Crystal; Space group; Theory; Remark; Top optical phonon [cm⁻¹]
ordered Mg0.2Cd0.4Zn0.4Se; No. 119; DFT (PBEsol); without LO-TO splitting; 316